compound  symmetry  case  method  remark  result
IGZO  P2/m, #10  Sn substituting for Ga adjacent to H at an interstitial site, with its cations ordered, net spin 1 μB at charge +1 and 0 μB at charge 0, in a metastable form at charge +1  DFT-r2SCAN  one charge is never the lowest (negative U); the pair isn't bound at some charges  configuration-coordinate difference ΔQ between the q = +1 and q = 0 equilibrium geometries 3.12 amu^½ Å; ΔR$_{max}$ between charge states +1 and 0 0.39 Å
single adsorbed Cu atom on Cu(111) surface-alloyed with Co to 25% of the top layer  -  -  RPBE  not checked against measurements; the added element's arrangement is assumed  lowest hopping diffusion barrier 0.120 eV
the aqueous reaction HBr + Ti(OH)3(NHTi(OH)3) → Ti(OH)3(NH2) + TiBr(OH)3  -  undissociated molecules at 1 mol/L in pure water, no explicit solvent  r2SCAN-D4/SMD//B3LYP-D4  checked against only a few measurements  reaction Gibbs energy Δ$_r$G at 25 °C -115.6 kJ mol⁻¹
gas-phase dissociative ionization e⁻ + PtMe(cod) → PtMe⁺ + cod + 2 e⁻  -  cod: 1,5-cyclooctadiene  PBE0-D3(BJ)//ωB97X-D3(BJ)  not checked against measurements; lacks the spin-orbit correction  minimum energy thermochemically required for the reaction at 0 K 11.26 eV